Relaxed structures from a DFT study of Ir on In's site in InAl7N8 (Cm)

They can include metastable forms and reference structures, such as a clean host or a free molecule. Learned potentials proposed many of the starting structures, and made any amorphous part.

A periodic cell (Al28In3IrN32, charge -2, atomic moments summing to 1.6 μB), relaxed in r2SCAN with forces of up to 0.18 eV/Å left:
64
Lattice="-5.0701 6.3149 5.4776 5.0701 6.3149 -5.4776 -5.1002 6.3149 -5.4806" pbc="T T T"
Al -0.023 11.075 -8.176
N -0.722 9.489 -7.376
Al -2.615 9.512 -7.305
Al -2.528 12.645 -7.296
Al -2.616 15.79 -7.322
N -0.613 12.645 -7.238
Al -0.136 6.341 -5.455
N 1.811 6.337 -5.453
N -2.949 6.434 -5.54
Al -5.113 9.444 -5.456
N -3.164 9.534 -5.451
N 2.112 9.473 -5.458
In -5.087 12.635 -5.483
N -2.976 12.646 -5.457
N -3.139 15.75 -5.468
Al -5.095 15.848 -5.468
In 0.002 9.504 -5.425
Al -0.035 12.653 -5.393
Ir -5.092 18.539 -5.249
Al 2.584 7.863 -4.553
N -0.707 7.816 -4.452
Al -2.602 7.924 -4.545
N -5.727 7.983 -4.533
N -5.752 10.937 -4.482
Al -2.532 11.08 -4.498
Al -2.541 14.219 -4.501
N -5.747 14.329 -4.488
N -0.655 11.194 -4.392
N -5.944 17.042 -4.293
Al -5.108 7.865 -2.797
N -3.18 4.724 -2.667
Al -0.074 4.777 -2.738
N 1.84 4.789 -2.698
N -3.198 7.925 -2.713
Al -0.032 7.891 -2.731
N 1.895 7.879 -2.728
Al -5.112 11.043 -2.734
N -3.192 11.06 -2.702
N -3.201 14.244 -2.702
Al -5.119 14.256 -2.725
Al -0.017 11.137 -2.578
N -0.734 6.34 -1.953
N -5.803 9.46 -2
N -5.693 12.645 -1.856
N -0.715 12.708 -1.895
Al -2.503 3.169 -1.815
N -0.59 3.194 -1.817
Al -2.619 6.335 -1.823
Al -2.527 9.484 -1.826
N -0.61 9.457 -1.823
Al -7.631 12.672 -1.84
Al -2.577 12.656 -1.781
N -3.149 6.337 0.041
In -5.154 9.499 -0.014
N -3.037 9.495 -0.015
Al -2.533 7.947 0.943
Al -7.803 11.147 0.901
Al -2.624 11.082 0.947
Al -2.531 4.74 0.96
N -5.735 7.807 1.05
N -5.833 11.186 1.008
N -3.17 7.933 2.74
N -3.166 4.765 2.761
Al -5.086 7.894 2.812

A periodic cell (Al28In3IrN32, charge +3, net moment 1 μB), relaxed in HSE06:
64
Lattice="-5.0701 6.3149 5.4776 5.0701 6.3149 -5.4776 -5.1002 6.3149 -5.4806" pbc="T T T"
Al 0.006 11.057 -8.136
N -0.717 9.497 -7.464
Al -2.603 9.484 -7.321
Al -2.526 12.627 -7.3
N -0.595 12.627 -7.288
Al -2.603 15.771 -7.321
N -3.24 6.312 -5.466
Al -0.058 6.312 -5.46
N 2.113 9.45 -5.462
Al -5.059 9.532 -5.516
N -3.147 9.484 -5.463
In -0.017 9.48 -5.487
In -5.088 12.627 -5.481
N -2.981 12.627 -5.476
Al -5.059 15.723 -5.516
N -3.147 15.77 -5.463
N 1.91 6.313 -5.447
Ir 5.007 6.312 -5.446
N -5.67 7.88 -4.585
N -5.67 17.374 -4.585
N -0.713 7.775 -4.5
Al -2.573 7.949 -4.491
Al 2.454 7.881 -4.527
N -5.738 10.909 -4.476
Al -2.539 11.072 -4.516
Al -2.539 14.183 -4.516
N -5.738 14.346 -4.476
N -0.655 11.171 -4.428
N -3.184 4.71 -2.706
Al -0.029 4.77 -2.746
N 1.905 4.756 -2.733
Al -5.064 7.882 -2.658
N -3.184 7.915 -2.706
Al -0.029 7.855 -2.746
N 1.906 7.869 -2.733
Al -5.101 11.024 -2.728
N -3.174 11.044 -2.705
Al 0.036 11.004 -2.727
Al -5.101 14.231 -2.728
N -3.174 14.21 -2.704
N -0.708 6.312 -1.956
N -5.787 9.443 -1.986
Al -7.61 12.627 -1.886
Al -2.497 3.141 -1.82
N -0.574 3.167 -1.831
Al -2.587 6.312 -1.816
Al -2.497 9.484 -1.82
N -0.574 9.458 -1.831
N -5.702 12.627 -1.814
Al -2.677 12.627 -1.81
N -0.661 12.627 -1.761
N -3.135 6.312 0.029
In -5.087 9.46 -0.009
N -2.957 9.49 0.015
Al -5.081 6.313 0.061
Al -2.52 4.727 0.944
Al -2.52 7.898 0.944
N -5.725 7.769 1.049
Al -7.643 10.991 0.987
Al -2.617 11.059 0.951
N -5.783 11.165 0.978
N -3.154 4.742 2.763
Al -5.034 7.936 2.751
N -3.154 7.883 2.763

A periodic cell (Al28In3IrN32, charge +2), relaxed in HSE06:
64
Lattice="-5.0701 6.3149 5.4776 5.0701 6.3149 -5.4776 -5.1002 6.3149 -5.4806" pbc="T T T"
Al -0.001 11.056 -8.162
N -0.728 9.497 -7.459
Al -2.616 9.484 -7.316
Al -2.528 12.628 -7.302
N -0.598 12.627 -7.285
Al -2.616 15.771 -7.315
N -3.218 6.313 -5.456
Al -0.054 6.312 -5.451
N 1.924 6.312 -5.45
Al -5.078 9.503 -5.489
N -3.159 9.483 -5.459
In -0.024 9.476 -5.485
N 2.099 9.456 -5.462
In -5.094 12.627 -5.479
N -2.988 12.627 -5.474
Al -5.078 15.751 -5.489
N -3.159 15.772 -5.458
Al -0.024 12.628 -5.421
N -0.716 7.775 -4.493
N -5.7 7.894 -4.539
Al -2.593 7.918 -4.511
Al 2.488 7.888 -4.524
N -5.749 10.913 -4.472
Al -2.549 11.064 -4.518
Al -2.549 14.191 -4.518
N -5.749 14.342 -4.472
N -5.701 17.361 -4.539
N -0.666 11.167 -4.434
N -3.184 4.712 -2.704
Al -0.037 4.765 -2.741
N 1.895 4.756 -2.73
Al -5.071 7.883 -2.684
N -3.183 7.912 -2.704
Al -0.037 7.86 -2.741
N 1.895 7.87 -2.73
Al -5.113 11.025 -2.723
N -3.185 11.042 -2.704
Al 0.02 11.014 -2.723
Al -5.113 14.23 -2.723
N -3.185 14.213 -2.704
N -0.714 6.312 -1.953
N -5.798 9.443 -1.981
Al -2.505 3.149 -1.818
N -0.581 3.163 -1.821
Al -2.596 6.312 -1.817
Al -2.505 9.476 -1.819
N -0.581 9.462 -1.82
Al -7.629 12.627 -1.848
N -5.709 12.627 -1.807
Al -2.663 12.628 -1.82
N -0.665 12.627 -1.821
N -3.145 6.313 0.033
In -5.094 9.464 -0.008
N -2.971 9.484 0.015
Ir -0.106 12.627 -0.005
Al -2.532 4.728 0.95
Al -2.532 7.898 0.95
N -5.736 7.773 1.043
Al -7.663 11.023 0.966
Al -2.582 11.052 0.954
N -5.787 11.165 0.985
N -3.164 4.743 2.766
Al -5.05 7.926 2.754
N -3.163 7.882 2.767

A periodic cell (Al28In3IrN32, charge +1, net moment 1 μB), relaxed in HSE06:
64
Lattice="-5.0701 6.3149 5.4776 5.0701 6.3149 -5.4776 -5.1002 6.3149 -5.4806" pbc="T T T"
Al -0.004 11.066 -8.165
N -0.723 9.493 -7.447
Al -2.613 9.482 -7.31
Al -2.519 12.63 -7.295
N -0.595 12.63 -7.264
Al -2.613 15.777 -7.31
N -3.193 6.315 -5.478
N 1.958 6.315 -5.46
Al -5.09 9.457 -5.461
N -3.161 9.475 -5.456
In -0.006 9.459 -5.486
N 2.116 9.45 -5.459
In -5.086 12.63 -5.474
N -2.981 12.63 -5.466
Al -5.09 15.803 -5.461
N -3.16 15.784 -5.456
Al -0.036 6.315 -5.45
Al -0.023 12.63 -5.421
N -0.71 7.77 -4.484
N -5.697 7.894 -4.468
Al -2.602 7.894 -4.519
Al 2.537 7.884 -4.509
N -5.74 10.913 -4.475
Al -2.542 11.053 -4.524
N -0.658 11.15 -4.461
Al -2.542 14.206 -4.524
N -5.74 14.346 -4.475
N -5.697 17.365 -4.468
N -3.175 4.717 -2.696
Al -0.032 4.763 -2.732
N 1.895 4.759 -2.72
Al -5.074 7.879 -2.687
N -3.175 7.913 -2.696
Al -0.032 7.867 -2.732
N 1.895 7.871 -2.72
Al -5.109 11.024 -2.725
N -3.183 11.039 -2.712
Al 0.021 11.031 -2.739
Al -5.109 14.235 -2.725
N -3.183 14.221 -2.712
N -5.793 9.452 -1.97
N -0.667 12.63 -1.963
N -0.708 6.315 -1.946
Al -2.496 3.15 -1.819
N -0.575 3.156 -1.817
Al -2.592 6.315 -1.814
Al -2.496 9.48 -1.819
N -0.575 9.474 -1.817
Al -7.629 12.63 -1.838
N -5.696 12.63 -1.81
Al -2.624 12.63 -1.847
Ir -0.123 12.63 -0.091
N -3.137 6.315 0.037
In -5.076 9.485 -0.008
N -2.954 9.494 0.018
Al -2.52 4.726 0.949
Al -2.52 7.903 0.949
N -5.728 7.795 1.017
Al -7.672 11.05 0.958
Al -2.533 11.06 0.969
N -5.78 11.175 0.993
Al -5.049 7.914 2.739
N -3.154 4.743 2.757
N -3.154 7.887 2.757

A periodic cell (Al28In3IrN32, net moment 2 μB), relaxed in HSE06 with forces of up to 0.26 eV/Å left:
64
Lattice="-5.0701 6.3149 5.4776 5.0701 6.3149 -5.4776 -5.1002 6.3149 -5.4806" pbc="T T T"
Al -0.02 11.051 -8.188
N -0.728 9.48 -7.434
Al -2.616 9.478 -7.305
Al -2.517 12.631 -7.301
N -0.596 12.631 -7.279
Al -2.616 15.781 -7.308
N -3.113 6.308 -5.465
N 1.952 6.313 -5.454
Al -5.109 9.449 -5.452
N -3.164 9.475 -5.454
In -0.005 9.463 -5.479
N 2.108 9.462 -5.466
In -5.085 12.63 -5.481
N -2.977 12.629 -5.469
Al -5.104 15.809 -5.453
N -3.161 15.782 -5.455
Al -0.026 6.314 -5.441
Al -0.032 12.631 -5.428
N -0.701 7.773 -4.479
Al -2.594 7.892 -4.522
Al 2.565 7.892 -4.52
N -5.715 7.967 -4.474
N -5.747 10.934 -4.475
Al -2.544 11.051 -4.523
N -0.662 11.152 -4.461
Al -2.543 14.208 -4.524
N -5.746 14.327 -4.475
N -5.706 17.289 -4.46
N -3.182 4.718 -2.701
Al -0.027 4.76 -2.731
N 1.898 4.757 -2.719
Al -5.095 7.893 -2.723
N -3.185 7.912 -2.702
Al -0.029 7.872 -2.732
N 1.897 7.873 -2.722
Al -5.111 11.029 -2.727
N -3.187 11.039 -2.711
Al -0.003 11.055 -2.711
Al -5.112 14.232 -2.726
N -3.189 14.225 -2.713
N -0.711 6.316 -1.952
N -5.797 9.464 -1.961
N -0.695 12.64 -1.979
Al -2.501 3.157 -1.822
N -0.582 3.167 -1.821
Al -2.599 6.316 -1.82
Al -2.501 9.474 -1.823
N -0.582 9.467 -1.82
Al -7.621 12.628 -1.824
N -5.686 12.63 -1.805
Al -2.612 12.633 -1.838
Ir -0.026 12.603 -0.093
N -3.146 6.316 0.032
In -5.072 9.482 -0.008
N -2.958 9.484 0.013
Al -2.526 4.731 0.953
N -5.731 7.796 1.013
Al -2.525 7.899 0.954
Al -7.658 11.047 0.957
Al -2.506 11.053 0.962
N -5.767 11.169 0.999
N -3.163 4.748 2.762
Al -5.072 7.9 2.76
N -3.162 7.882 2.764

A periodic cell (Al28In3IrN32, charge -1, net moment 3 μB), relaxed in HSE06 with forces of up to 0.15 eV/Å left:
64
Lattice="-5.0701 6.3149 5.4776 5.0701 6.3149 -5.4776 -5.1002 6.3149 -5.4806" pbc="T T T"
Al -0.041 11.058 -8.229
N -0.733 9.483 -7.44
Al -2.622 9.475 -7.309
Al -2.518 12.63 -7.301
N -0.599 12.63 -7.276
Al -2.622 15.784 -7.309
N -2.849 6.315 -5.466
N 1.87 6.315 -5.452
N -3.163 9.474 -5.451
In -0.006 9.48 -5.485
N 2.099 9.466 -5.474
In -5.091 12.63 -5.48
N -2.983 12.63 -5.467
N -3.164 15.785 -5.451
Al -0.082 6.315 -5.44
Al -5.122 9.42 -5.449
Al -0.035 12.63 -5.425
Al -5.122 15.84 -5.449
N -0.665 7.805 -4.458
Al -2.556 7.893 -4.524
Al 2.544 7.869 -4.539
N -5.765 7.963 -4.479
N -5.75 10.928 -4.482
Al -2.548 11.052 -4.518
N -0.666 11.159 -4.454
Al -2.548 14.207 -4.518
N -5.75 14.332 -4.482
N -5.765 17.296 -4.479
Al -5.112 7.887 -2.751
N -3.191 4.719 -2.711
Al -0.018 4.75 -2.721
N 1.898 4.758 -2.712
N -3.191 7.911 -2.711
Al -0.018 7.88 -2.721
N 1.898 7.872 -2.712
Al -5.11 11.025 -2.733
N -3.196 11.029 -2.714
Al -0.025 11.084 -2.682
Al -5.11 14.234 -2.733
N -3.196 14.23 -2.714
N -0.716 6.315 -1.954
N -5.803 9.462 -1.963
N -0.757 12.63 -1.948
Al -2.507 3.157 -1.826
N -0.588 3.162 -1.816
Al -2.608 6.315 -1.831
Al -2.507 9.473 -1.826
N -0.589 9.468 -1.816
Al -7.601 12.63 -1.827
N -5.666 12.63 -1.841
Al -2.621 12.63 -1.808
Ir -9.99 12.63 -0.067
N -3.146 6.315 0.028
In -5.076 9.465 -0.008
N -2.971 9.478 0.004
Al -2.527 11.075 0.939
Al -2.53 4.724 0.953
N -5.736 7.786 1.024
Al -2.53 7.906 0.953
Al -7.626 11.052 0.954
N -5.736 11.14 1.019
N -3.17 4.75 2.759
Al -5.096 7.861 2.796
N -3.17 7.88 2.759

A periodic cell (Al28In3IrN32, charge -2, net moment 2 μB), relaxed in HSE06 with forces of up to 0.15 eV/Å left:
64
Lattice="-5.0701 6.3149 5.4776 5.0701 6.3149 -5.4776 -5.1002 6.3149 -5.4806" pbc="T T T"
Al -0.051 11.082 -8.27
N -0.733 9.495 -7.45
Al -2.623 9.479 -7.315
Al -2.523 12.63 -7.299
N -0.603 12.63 -7.266
Al -2.622 15.78 -7.315
Ir -4.622 6.315 -5.477
N 1.799 6.315 -5.455
N -3.158 9.494 -5.453
In -0.019 9.497 -5.484
N 2.083 9.462 -5.48
In -5.098 12.63 -5.475
N -2.989 12.63 -5.464
N -3.157 15.766 -5.453
Al -0.192 6.314 -5.445
Al -5.126 9.365 -5.448
Al -0.035 12.63 -5.414
Al -5.126 15.894 -5.448
Al 2.518 7.848 -4.553
N -5.812 7.92 -4.501
Al -2.573 7.903 -4.525
N -5.746 10.907 -4.499
Al -2.545 11.059 -4.509
Al -2.545 14.2 -4.509
N -5.747 14.352 -4.499
N -5.812 17.34 -4.501
N -0.67 7.837 -4.438
N -0.664 11.171 -4.427
Al -5.121 7.863 -2.793
N -3.193 4.711 -2.699
Al -0.021 4.741 -2.712
N 1.889 4.762 -2.706
N -3.193 7.919 -2.699
Al -0.021 7.888 -2.712
N 1.889 7.868 -2.706
Al -5.11 11.016 -2.746
N -3.201 11.027 -2.715
Al -5.11 14.244 -2.746
N -3.201 14.232 -2.715
Al -0.031 11.116 -2.629
N -0.721 6.315 -1.952
N -5.803 9.449 -1.972
Al -7.602 12.63 -1.878
N -5.66 12.63 -1.896
N -0.778 12.63 -1.863
Al -2.51 3.15 -1.823
N -0.592 3.155 -1.809
Al -2.614 6.315 -1.834
Al -2.509 9.479 -1.823
N -0.591 9.474 -1.809
Al -2.628 12.63 -1.782
N -3.144 6.315 0.026
In -5.088 9.448 -0.007
N -2.987 9.482 -0.003
N -7.685 12.63 -0.032
Al -2.528 4.71 0.941
Al -2.528 7.92 0.941
Al -2.553 11.097 0.925
N -5.734 7.773 1.05
Al -7.643 11.041 0.953
N -5.74 11.107 1.039
N -3.168 4.738 2.735
N -3.169 7.892 2.735
Al -5.101 7.829 2.848

A periodic cell (Al28In3IrN32, charge -3, net moment 1 μB), relaxed in HSE06 with forces of up to 0.14 eV/Å left:
64
Lattice="-5.0701 6.3149 5.4776 5.0701 6.3149 -5.4776 -5.1002 6.3149 -5.4806" pbc="T T T"
Al -0.008 11.132 -8.296
N -0.724 9.508 -7.467
Al -2.616 9.482 -7.315
Al -2.525 12.63 -7.289
Al -2.616 15.778 -7.315
N -0.612 12.63 -7.243
Al -0.294 6.315 -5.466
N 1.769 6.315 -5.468
N 2.07 9.443 -5.468
N -3.158 9.496 -5.453
In -0.036 9.472 -5.497
In -5.094 12.63 -5.463
N -2.987 12.63 -5.451
N -3.158 15.764 -5.453
Al -5.119 9.328 -5.447
Al -0.032 12.63 -5.415
Al -5.119 15.932 -5.447
Ir -4.556 6.315 -5.214
Al -2.641 7.847 -4.517
Al 2.487 7.833 -4.543
N -5.855 7.917 -4.483
N -5.743 10.89 -4.514
Al -2.534 11.05 -4.509
Al -2.534 14.209 -4.51
N -5.743 14.369 -4.515
N -5.855 17.343 -4.483
N -0.704 7.836 -4.425
N -0.655 11.158 -4.448
Al -5.078 7.812 -2.818
Al -5.095 11 -2.764
Al -5.095 14.259 -2.764
Al -0.039 4.738 -2.708
N 1.87 4.767 -2.694
Al -0.039 7.892 -2.708
N 1.87 7.863 -2.694
N -3.188 11.024 -2.717
N -3.188 14.235 -2.717
N -3.158 4.686 -2.635
N -3.158 7.943 -2.635
Al -0.027 11.12 -2.65
N -5.795 9.437 -1.99
Al -7.576 12.63 -1.951
N -5.637 12.63 -1.96
N -0.717 6.315 -1.936
N -0.759 12.63 -1.941
Al -2.496 3.134 -1.803
N -0.582 3.14 -1.804
Al -2.606 6.315 -1.816
Al -2.496 9.495 -1.803
N -0.582 9.489 -1.803
Al -2.596 12.63 -1.788
N -7.617 12.63 -0.159
N -3.138 6.315 0.042
In -5.106 9.473 -0.02
N -3.001 9.501 0.009
Al -2.527 4.693 0.931
Al -2.527 7.937 0.931
Al -2.583 11.112 0.934
N -5.725 7.787 1.029
Al -7.711 11.097 0.96
N -5.775 11.109 1.053
N -3.166 4.73 2.718
N -3.166 7.901 2.718
Al -5.097 7.825 2.828

A periodic cell (Al28In3IrN32, charge +4, net moment 2 μB), relaxed in HSE06:
64
Lattice="-5.0701 6.3149 5.4776 5.0701 6.3149 -5.4776 -5.1002 6.3149 -5.4806" pbc="T T T"
Al 0.016 11.065 -8.11
N -0.717 9.504 -7.464
Al -2.6 9.491 -7.321
Al -2.527 12.63 -7.298
N -0.596 12.63 -7.278
Al -2.6 15.768 -7.321
N -3.275 6.315 -5.463
Al -0.071 6.315 -5.459
N 1.894 6.315 -5.451
Ir 5.031 6.315 -5.467
N 2.112 9.448 -5.46
N -3.155 9.489 -5.462
In -0.017 9.482 -5.489
Al -5.059 9.55 -5.521
In -5.089 12.63 -5.475
N -2.984 12.63 -5.475
Al -5.059 15.709 -5.521
N -3.155 15.77 -5.462
N -5.673 7.834 -4.58
N -5.673 17.426 -4.58
N -0.716 7.779 -4.498
Al 2.422 7.879 -4.528
Al -2.563 7.988 -4.475
N -5.74 10.907 -4.471
Al -2.539 11.081 -4.516
Al -2.539 14.179 -4.516
N -5.74 14.353 -4.471
N -0.656 11.172 -4.425
N -3.181 4.713 -2.704
Al -0.031 4.779 -2.742
N 1.905 4.759 -2.733
N -3.181 7.917 -2.704
Al -0.031 7.85 -2.742
N 1.905 7.871 -2.733
Al -5.102 11.018 -2.728
N -3.169 11.048 -2.702
Al 0.045 10.966 -2.743
Al -5.102 14.241 -2.728
N -3.169 14.212 -2.702
Al -5.054 7.879 -2.632
N -5.787 9.441 -1.987
N -0.707 6.315 -1.95
Al -7.59 12.63 -1.934
Al -2.498 3.142 -1.814
N -0.577 3.173 -1.824
Al -2.582 6.315 -1.812
Al -2.498 9.488 -1.814
N -0.577 9.457 -1.824
N -5.699 12.63 -1.817
Al -2.732 12.63 -1.808
N -0.618 12.63 -1.732
N -3.133 6.315 0.032
In -5.087 9.462 -0.012
N -2.957 9.496 0.017
Al -5.077 6.315 0.069
Al -2.521 4.727 0.937
Al -2.521 7.902 0.937
Al -2.648 11.066 0.95
Al -7.633 10.957 1.003
N -5.787 11.166 0.979
N -5.726 7.773 1.052
Al -5.025 7.978 2.735
N -3.154 4.742 2.764
N -3.154 7.888 2.764

A periodic cell (Al28In3IrN32, charge -4), relaxed in HSE06 with forces of up to 0.17 eV/Å left:
64
Lattice="-5.0701 6.3149 5.4776 5.0701 6.3149 -5.4776 -5.1002 6.3149 -5.4806" pbc="T T T"
Al -0.007 11.123 -8.302
N -0.695 9.501 -7.492
Al -2.578 9.503 -7.324
Al -2.504 12.649 -7.295
Al -2.59 15.77 -7.32
N -0.592 12.617 -7.234
Al -5.036 9.184 -5.469
In -0.1 9.484 -5.496
N 2.003 9.469 -5.498
N -3.037 9.591 -5.479
In -5.067 12.574 -5.466
N -2.96 12.661 -5.452
N -3.141 15.769 -5.451
Al -5.102 15.881 -5.45
Ir -4.669 6.678 -5.276
Al -2.708 7.844 -4.566
Al 2.367 7.853 -4.542
N -5.714 10.84 -4.525
Al -2.494 11.093 -4.502
Al -2.498 14.218 -4.496
N -5.714 14.323 -4.528
N -5.769 17.292 -4.502
N -0.717 7.818 -4.436
N -6.044 7.996 -4.411
N -0.621 11.18 -4.422
Al -5.042 7.766 -2.893
Al -5.092 10.978 -2.77
Al -5.085 14.243 -2.771
N -3.159 4.716 -2.693
Al -0.006 4.729 -2.711
N 1.911 4.783 -2.714
Al -0.071 7.886 -2.707
N 1.825 7.87 -2.669
N -3.183 11.033 -2.717
N -3.181 14.241 -2.716
N -3.113 7.954 -2.61
Al -0.005 11.125 -2.629
N -5.768 9.418 -1.975
N -5.638 12.62 -1.959
N -0.703 6.295 -1.937
Al -7.583 12.623 -1.899
N -0.78 12.61 -1.921
Al -2.499 3.156 -1.81
N -0.589 3.165 -1.812
Al -2.59 6.325 -1.824
Al -2.478 9.505 -1.802
N -0.57 9.492 -1.803
Al -2.607 12.632 -1.778
N -7.631 12.526 -0.112
N -3.111 6.306 0.04
In -5.057 9.445 -0.017
N -2.955 9.505 0.019
Al -5.373 12.606 0.01
N -3.322 12.614 0.009
Al -5.073 6.323 0.079
Al -2.502 4.67 0.928
Al -2.495 7.924 0.929
Al -7.647 11.056 0.943
Al -2.502 11.122 0.922
N -5.689 7.784 1.069
N -5.731 11.08 1.055
N -3.148 4.725 2.723
N -3.12 7.904 2.72
Al -5.05 7.817 2.933

A periodic cell (Al28In3IrN32), relaxed in HSE06:
64
Lattice="-5.0701 6.3149 5.4776 5.0701 6.3149 -5.4776 -5.1002 6.3149 -5.4806" pbc="T T T"
Al -0.003 11.081 -8.174
N -0.725 9.499 -7.446
Al -2.613 9.485 -7.302
Al -2.508 12.63 -7.288
Al -2.613 15.775 -7.302
N -0.588 12.63 -7.239
N 1.91 6.315 -5.456
In 0.008 9.44 -5.49
In -5.082 12.63 -5.463
N -2.974 12.63 -5.455
N -3.177 6.315 -5.421
Al -0.055 6.315 -5.438
Al -5.095 9.395 -5.447
N 2.131 9.435 -5.45
N -3.158 9.471 -5.45
Al -0.019 12.63 -5.409
N -3.158 15.789 -5.45
Al -5.095 15.864 -5.448
N -5.658 7.844 -4.458
N -0.717 7.772 -4.472
Al -2.618 7.88 -4.504
Al 2.59 7.855 -4.513
N -5.735 10.9 -4.483
Al -2.537 11.045 -4.521
N -0.649 11.129 -4.475
Al -2.537 14.215 -4.521
N -5.735 14.36 -4.483
N -5.658 17.416 -4.458
N -3.17 4.717 -2.67
Al -0.024 4.765 -2.729
N 1.905 4.763 -2.718
Al -5.073 7.864 -2.696
N -3.17 7.913 -2.67
Al -0.024 7.865 -2.729
N 1.905 7.866 -2.718
Al -5.126 11.018 -2.729
N -3.202 11.027 -2.714
Al 0.018 11.016 -2.739
Al -5.126 14.241 -2.728
N -3.202 14.232 -2.714
N -0.767 12.63 -2.114
N -5.795 9.446 -1.969
N -0.699 6.315 -1.937
Al -2.493 3.151 -1.811
N -0.575 3.168 -1.818
Al -2.585 6.315 -1.802
Al -2.493 9.479 -1.811
N -0.575 9.462 -1.818
Al -7.667 12.63 -1.786
N -5.708 12.63 -1.81
Al -2.679 12.63 -1.847
Ir -0.136 12.629 -0.328
In -5.062 9.505 -0.013
N -2.939 9.509 0.028
N -3.129 6.315 0.05
Al -2.513 4.719 0.955
N -5.719 7.816 1.003
Al -2.513 7.911 0.955
Al -7.688 11.065 0.974
Al -2.48 11.089 0.965
N -5.787 11.173 1.006
Al -5.053 7.929 2.738
N -3.152 4.74 2.759
N -3.153 7.89 2.759

A periodic cell (Al28In3IrN32, charge -1, net moment 1 μB), relaxed in HSE06 with forces of up to 0.19 eV/Å left:
64
Lattice="-5.0701 6.3149 5.4776 5.0701 6.3149 -5.4776 -5.1002 6.3149 -5.4806" pbc="T T T"
Al -0.048 11.089 -8.253
N -0.732 9.499 -7.459
Al -2.626 9.478 -7.317
Al -2.527 12.629 -7.296
N -0.606 12.629 -7.259
Al -2.626 15.781 -7.317
Al -0.147 6.314 -5.463
N 1.805 6.314 -5.461
N -3.168 9.48 -5.451
In -0.014 9.498 -5.492
N 2.092 9.452 -5.471
N -2.999 12.63 -5.463
N -3.168 15.781 -5.451
Ir -4.659 6.322 -5.357
Al -0.036 12.63 -5.414
N -0.674 7.82 -4.459
Al 2.499 7.835 -4.548
N -5.809 7.853 -4.518
Al -2.555 7.913 -4.512
N -5.748 10.895 -4.494
Al -2.55 11.059 -4.511
Al -2.55 14.201 -4.511
N -5.748 14.363 -4.494
N -5.809 17.403 -4.515
N -0.667 11.167 -4.431
Al -5.118 7.854 -2.775
N -3.189 4.708 -2.699
Al -0.025 4.745 -2.719
N 1.884 4.761 -2.708
N -3.19 7.921 -2.701
Al -0.025 7.885 -2.719
N 1.885 7.869 -2.708
Al -5.098 11.015 -2.745
N -3.188 11.033 -2.711
Al -5.099 14.244 -2.745
N -3.188 14.227 -2.711
Al -0.028 11.112 -2.648
N -0.724 6.315 -1.955
N -5.803 9.444 -1.984
Al -7.585 12.631 -1.906
N -5.66 12.629 -1.894
Al -2.505 3.146 -1.82
N -0.587 3.153 -1.813
Al -2.614 6.315 -1.829
Al -2.505 9.483 -1.82
N -0.586 9.477 -1.812
Al -2.598 12.63 -1.779
N -0.729 12.631 -1.836
N -7.787 12.63 -0.068
Al -0.033 3.06 0.025
N -3.143 6.315 0.03
In -0.007 6.314 0.006
In -5.085 9.447 -0.016
N -2.979 9.491 0.005
Al -0.034 9.57 0.028
Al -2.532 4.71 0.942
Al -2.531 7.92 0.941
Al -2.57 11.107 0.931
N -5.737 7.778 1.045
Al -7.628 11.033 0.967
N -5.745 11.123 1.018
N -3.169 4.742 2.739
N -3.169 7.889 2.737
Al -5.097 7.834 2.828

A periodic cell (Al28In3IrN32, charge +4, net moment 2 μB), relaxed in DD-RSH-CAM with forces of up to 0.15 eV/Å left:
64
Lattice="-5.0701 6.3149 5.4776 5.0701 6.3149 -5.4776 -5.1002 6.3149 -5.4806" pbc="T T T"
Al 0.019 11.067 -8.105
N -0.717 9.507 -7.467
Al -2.598 9.493 -7.323
Al -2.525 12.63 -7.297
N -0.594 12.63 -7.274
Al -2.598 15.767 -7.323
N -3.277 6.315 -5.463
Al -0.082 6.315 -5.459
Ir 5.039 6.315 -5.467
N 2.112 9.445 -5.46
N -3.153 9.491 -5.463
In -0.021 9.482 -5.489
Al -5.056 9.553 -5.524
In -5.089 12.63 -5.475
N -2.981 12.63 -5.476
Al -5.056 15.707 -5.523
N -3.153 15.768 -5.463
N 1.885 6.315 -5.45
N -5.671 7.826 -4.584
N -5.671 17.433 -4.584
N -0.72 7.778 -4.497
Al 2.416 7.876 -4.53
Al -2.563 7.994 -4.47
N -5.74 10.903 -4.472
Al -2.536 11.085 -4.514
Al -2.536 14.175 -4.514
N -5.74 14.356 -4.472
N -0.655 11.173 -4.422
N -3.181 4.711 -2.701
Al -0.032 4.782 -2.743
N 1.905 4.759 -2.734
Al -0.032 7.848 -2.743
N -3.181 7.919 -2.701
N 1.905 7.87 -2.734
Al -5.104 11.015 -2.731
N -3.17 11.049 -2.702
Al 0.047 10.961 -2.744
Al -5.104 14.245 -2.731
N -3.17 14.21 -2.702
Al -5.051 7.878 -2.628
N -0.707 6.315 -1.951
N -5.787 9.438 -1.99
Al -7.591 12.63 -1.944
Al -2.498 3.139 -1.811
N -0.577 3.174 -1.825
Al -2.579 6.315 -1.813
Al -2.498 9.491 -1.81
N -0.576 9.456 -1.825
N -5.703 12.63 -1.821
Al -2.741 12.63 -1.805
N -0.613 12.63 -1.723
N -3.129 6.315 0.033
In -5.091 9.463 -0.012
N -2.958 9.499 0.018
Al -5.075 6.315 0.075
Al -2.517 4.723 0.935
Al -2.517 7.907 0.935
Al -2.655 11.068 0.948
Al -7.633 10.95 1.008
N -5.79 11.167 0.98
N -5.725 7.771 1.056
Al -5.023 7.983 2.734
N -3.153 4.739 2.761
N -3.153 7.891 2.761
